With GGA-PBEsol, we obtain for As1 S5 Sc6 (C2/m, No. 12) an elastic Debye temperature θD of 495.4 K.
Calculations on the (10-10) facet of Co1 Ir1 La6 (R-3, No. 148) (5.9 Å film) with optPBE-vdW (remark: doubtful: it includes the strain energy of another functional's geometry) yield a surface energy per unit area of 0.58 J/m2.
Calculations on Sn substituting for Ga in D03 Fe3Ga (Fm-3m) (25% Sn) with MS1 yield a density of states within about 0.4 eV of the Fermi energy of 0.781 states/eV per atom, an electron spin polarization in an energy window around EF of -50.88 %, a total spin magnetic moment of the cell of 29.47 μB and a highest spin magnetic moment among all atomic sites of 2.567 μB.
With DFT-LDA, we obtain for ruthenium incorporated on the cadmium sublattice (Ru(Cd)) in cadmium carbodiimide (R-3m, No. 166) (1 in 8) (remark: doubtful: it includes the strain energy of another functional's geometry) a substitutional energy of 1.45 eV.
Calculations on the (010) facet of Cr1 Nb5 (Cmmm, No. 65) (20.0 Å film) with HSE12s (remark: doubtful: the k-mesh, or the interpolation on it, may be too coarse) yield an electron work function of 4.67 eV.
Calculations on copper incorporated on the manganese sublattice (Cu(Mn)) (site 1 of 2) in Co1 Mn4 Ni15 (P4/mmm, No. 123) (25% Cu) with DFT-LDA yield a density of states within about 0.4 eV of the Fermi energy of 1.327 states/eV per atom, an electron spin polarization in an energy window around EF of -12.98 %, a total spin magnetic moment of the cell of 18.28 μB and a highest spin magnetic moment among all atomic sites of 3.026 μB.
With GGA-PBEsol, we obtain for the (110) facet of Hf2 Rh1 Ru1 (P4/mmm, No. 123) (6.8 Å film) an electron work function of 4.35 eV.
Calculations on a neutral gallium vacancy (V(Ga)) in Ga3 Pd2 Sr1 (P6/mmm, No. 191) (36-atom cell) with r²SCAN yield a density of states within about 0.4 eV of the Fermi energy of 0.475 states/eV per atom.
With HSE, we obtain for cobalt incorporated on the copper sublattice (Co(Cu)) (site 6 of 6) in Cu11 Sb3 (Pm, No. 6) (1 in 22) a substitutional energy of 0.06 eV.
Calculations on the (100) facet of Mo1 V8 (I4/mmm, No. 139) (17.9 Å film) with DFT-LDA yield an electron work function of 4.03 eV.
With r²SCAN, we obtain for a neutral oxygen vacancy (V(O)) in O1 Sb2 Sr2 Zn2 (P63/mmc, No. 194) (42-atom cell) a maximum host-atom displacement of 0.611 angstrom.
With GGA-PBEsol, we obtain for a neutral Ca vacancy in Ba3CaAu (Pm-3m) (35-atom cell, from the pure elements) an E_f of 0.48 eV.